First-principles data

formula	case	method	remark	O 1s binding energy shift relative to the average inside the amorphous Al2O3 [eV]	initial-state (IS) term of the O 1s core-level shift (CLS) with the mean line inside the amorphous Al2O3 taken as zero [eV]	ΔBE(O 1s) from final-state screening (vs. a-Al2O3 interior average) [eV]
Al2O3 on GaAs(001) (As-term.)	O atom (bonded to 3 Al at 1.79 to 1.92 Å; 3.9 Å into the amorphous Al2O3 from the interface) in a stack	PBEsol ΔSCF on HSE06 geometries	atoms' shifts narrowly missed their lab check; one small model of the interface	-0.54	-0.40	-0.14